Simulation summary

crystal & space group & functional & result \\
\hline
Zr(CO3)(OH)2 & P21 & r2SCAN & calculated density 4.02 g/cc; energy above the convex hull of competing phases 57 meV per atom; cohesive energy per atom 5.57 eV atom⁻¹ \\
Li2Ca2MgSn2Te6 & R-3m & r2SCAN & calculated density 4.87 g/cc; energy above the convex hull of competing phases 42 meV per atom; cohesive energy per atom 3.32 eV atom⁻¹ \\
monoclinic Rh$_2$IrS$_4$ & C2/m & r2SCAN+rVV10 & calculated density 7.86 g/cc; energy above the convex hull of competing phases -9 meV per atom; cohesive energy per atom 5.10 eV atom⁻¹; N(E$_F$) 0.18 per eV per atom \\
rhombohedral MnAl$_2$As$_3$ & R3m & r2SCAN & calculated density 4.26 g/cc; energy above the convex hull of competing phases 155 meV per atom; cohesive energy per atom 3.58 eV atom⁻¹; N(E$_F$) 0.18 per eV per atom \\